Simulation summary

| compound | symmetry | case | method | remark | result |
|---|---|---|---|---|---|
| InP | F-43m | Te on P's site at the coherent twin boundary on (111), a rotation twin, charge +1, relative to its site in the bulk on the polar fault's lower-energy side | r2SCAN (VASP) | not checked against measurements; uncertain by about 0.005 eV from the potential step across the fault | site energy ΔE in a hexagonal (h) stacking environment, 1.3 Å from the centre of the planar defect towards the cation-terminated face -0.007 eV; relative defect energy ΔE at a cubic (k) site 2.1 Å from the fault mid-plane towards the anion-polar face 0.010 eV; site energy at 4.7 Å from the fault center toward the cation face (cubic stacking) -0.004 eV; relative defect energy ΔE at a cubic (k) site 5.6 Å from the fault mid-plane towards the anion-polar face 0.015 eV |
| aluminum | Fm$\bar{3}$m, #225 | Mg solute atom at an Al lattice site, coherent TB on (111),, relative to its site in the bulk | r2SCAN (VASP) | not checked against measurements | site energy at 0.0 Å from the fault center (hexagonal stacking) 0.008 eV; segregation energy in a cubic-stacked layer 2.3 Å from the fault centre -0.035 eV; segregation energy in a cubic-stacked layer 4.6 Å from the fault centre 0.015 eV; segregation energy in a cubic-stacked layer 6.9 Å from the fault centre 0.006 eV |
| silicon carbide | F$\bar{4}$3m, #216 | substitutional Ge on the Si site at the (111) intrinsic stacking fault, charge 0, relative to its site in the bulk | HSE06 on r2SCAN geometries (VASP) | not checked against measurements | site energy ΔE in a hexagonal (h) stacking environment, 0.3 Å from the centre of the planar defect towards the cation-terminated face -0.007 eV; site energy at 2.2 Å from the fault center toward the anion face (hexagonal stacking) -0.017 eV |
| Ge | Fd-3m | interstitial Ar at the extrinsic stacking fault on (111), charge 0, relative to its lowest site in the bulk | r2SCAN (VASP) | not checked against measurements | site energy at 0.4 Å from the fault center with 4 Ge neighbors 0.008 eV; site energy at 3.3 Å from the fault center with 6 Ge neighbors -1.454 eV; site energy at 9.4 Å from the fault center with 4 Ge neighbors 0.000 eV |
| silicon | P6$_{3}$/mmc, #194 | Pb substituting for Si at the I3-type (T2) stacking fault on the (0001) plane, charge 0, relative to its site in the bulk | PBEsol on rescaled r2SCAN geometries (VASP) | not checked against measurements | site energy at 1.2 Å from the fault center (hexagonal stacking) 0.003 eV; segregation energy in a cubic-stacked layer 2.0 Å from the fault centre 0.061 eV |
| gallium arsenide | F$\bar{4}$3m, #216 | substitutional Sn on the As site at the (111) extrinsic stacking fault, charge -1, relative to its site in the bulk on the polar fault's lower-energy side | HSE06 on r2SCAN geometries (VASP) | not checked against measurements; uncertain by about 0.005 eV from the potential step across the fault | site energy at 1.2 Å from the fault center toward the cation face (cubic stacking) 0.004 eV; site energy at 2.0 Å from the fault center toward the anion face (hexagonal stacking) -0.009 eV |
| gallium phosphide | F$\bar{4}$3m, #216 | He interstitial at the (111) ISF, charge 0, relative to its lowest site in the bulk | r2SCAN (VASP) | not checked against measurements | defect site energy at a distance of 1.7 Å from the central plane of the fault in the anion-face direction (coordination: 3 Ga, 3 P) -0.225 eV; site energy at 4.4 Å from the fault center toward the cation face, next to 4 Ga 0.006 eV; site energy at 10.7 Å from the fault center toward the cation face, next to 4 Ga 0.000 eV; E$_{site}$ (10.7 Å from the fault midplane toward the anion face, neighbors: 4 P) 0.193 eV |